Calculated properties

HISS run on stack of amorphous Al2O3 on ZnO(11-20), at interface 2 (remark: one small model of the interface; the same calculation in HSE06 missed its lab check) finished: valence band offset (VBM of ZnO less that of amorphous Al2O3) = 0.70 eV, conduction band offset (CBM of amorphous Al2O3 less that of ZnO) = 2.37 eV
rev-vdW-DF2 run on vertical heterostructure of one GaS monolayer on one polar α-In₂Se₃-type Ga₂S₃ monolayer, (1×1)/(1×1) heterostructure, polar layer lattice-matched by strain and polarized away from the GaS on its six-coordinate side (remark: not checked against measurements) finished: valence band offset (GaS's edge minus the polar layer's) = 0.559 eV, valence band edge of GaS relative to the vacuum below the polar layer = -4.962 eV